Simulation summary

r²SCAN+U gives the Vac_V (q = 0) defect in rhombohedral VTiO3 (space group R-3) (V-rich conditions) a change in total magnetic moment of 1 μB.
r²SCAN+rVV10 gives the V_Te (q = 0) defect in trigonal ordered ZnTe0.5Se0.5 (space group P3m1) (Te-rich conditions) a change in total magnetic moment of 0.0 μB.